{"compound": "CrFe3O6", "space_group": "R3", "system": "-2% equibiaxial strain in (0001)", "method": "GGA-PBEsol", "maximum site-projected spin moment [Bohr magnetons]": 3.567}
{"compound": "Eu2S4Si", "space_group": "P2_1/m", "method": "PBE+U", "maximum site-projected spin moment [Bohr magnetons]": 6.740}
{"compound": "CuMgO3", "space_group": "R-3", "method": "AM05", "maximum site-projected spin moment [Bohr magnetons]": 0.363}
{"compound": "hematite (Fe2O3)", "system": "+4.5% equibiaxial strain in (0001)", "method": "rSCAN", "remark": "doubtful: the run may have ended in a false, metastable or unconverged electronic or spin state", "maximum site-projected spin moment [Bohr magnetons]": 4.021, "experimental value": "unstrained Fe2O3 (α, corundum, R-3c): ordered moment = 5 μB (for Fe)"}
{"compound": "B3FFe5O9", "space_group": "Cm", "method": "PBE+U", "maximum site-projected spin moment [Bohr magnetons]": 3.760}
{"compound": "Mn2ZrTiO6", "space_group": "R3", "system": "+1.2% biaxial strain in the (0001) plane", "method": "HSE06", "remark": "not the ground state", "maximum site-projected spin moment [Bohr magnetons]": 4.559}
{"compound": "3R-AgCrO2", "method": "GGA-PBE", "remark": "not the ground state", "maximum site-projected spin moment [Bohr magnetons]": 2.416}
{"compound": "PbVO3", "space_group": "P4mm", "system": "+2.25% biaxial strain in the (001) plane, other dimensions held", "method": "GGA-PBEsol", "maximum site-projected spin moment [Bohr magnetons]": 0.909, "strain energy [meV per atom]": 9.767, "avg. in-plane stress (+ = tension) [GPa]": 5.389}